[r²SCAN+rVV10 on rescaled r²SCAN geometries] rhodium aluminide in No. 221, one Br atom captured by the Al monovacancy, Br next to 8 Rh and 6 Al (remark: not checked against measurements; the small cell strains the interstitial, raising its energy): binding energy of interstitial Br to the vacancy (positive if they attract, without zero-point energy) = 5.95 eV, binding energy of interstitial Br to the vacancy (positive if they attract, with zero-point energy from r2SCAN) = 5.97 eV